DFT results

We ran r²SCAN+U+rVV10 and HSE06 on NiMn2O8 (P-3) and found that its electronic contribution to the dielectric constant is 4.31, its vibrational part of the static dielectric constant is 1.29, its refractive index is 2.08, its Δn is 0.116, its reflectance R (hν < Eg) is 0.122 and its electronic polarizability volume is 17.9 Å³ per formula unit.